We ran transition-state theory on optB88-vdW//r2SCAN+rVV10 (no better than guessing on published processes) on the initial uptake of tricarbonyl(2,3-dimethylbutadiene)ruthenium after the inhibitor 3-hexyne (100 Pa; a layer with a one-molecule gap in each cell wherever it stays) on clean Ru(0001) vs. SiOCH modelled as methylated a-SiO2 with 2.8 Si-CH3/nm² and 1.4 OH/nm² (precursor pressure of 10 Pa) (remark: r2SCAN+rVV10 missed its lab check on sticking probabilities; first steps on ideal surfaces, not a film's selectivity; one patch of a glass that a learned potential made; the slab may have a lower form; this approach missed its lab check on selectivity; uptake on Ru(0001) is rough; uptake on SiOCH may be too low) and found that its log10 of the uptake rate on Ru(0001) over that on SiOCH (150 °C) is -6.6.